Simulation summary

| Crystal | System | Theory | Remark | Result |
|---|---|---|---|---|
| bare amorphous Al2O3 | O atom (in C5H7O2; bonded to C, and to Al of the surface; one of 2 alike) of reacted acetylacetone (enol) (split into C5H7O2 (on Al) and H (on O)), coverage 0.90 per nm² | r2SCAN+rVV10 | one small patch, and a learned potential made the glass; other products may be lower | bond length O-C 1.28 Å; bond length O-Al (to the surface) 1.81 Å; height above the adsorbate-free surface's top heavy atom 1.0 Å |
| surface-hydroxylated anatase TiO2(001) (4.7 OH_t/nm²) | O atom (in C2H7O3Ti; bonded to C and Ti, and to Ti of the surface) of the adsorbed product of the step O-Ti(OMe)3* + H2O → O-Ti(OH)(OMe)2* + MeOH (earlier: Ti(OMe)4 monomer binds at O-H and loses OMe as MeOH), coverage 0.78 per nm² | r2SCAN+rVV10 | the real surface's full reconstruction is left out; the product may have lower forms | bond length O-C 1.42 Å; bond length O-Ti 1.96 Å; bond length O-Ti (to the surface) 2.00 Å; height above the adsorbate-free surface's top heavy atom 0.5 Å |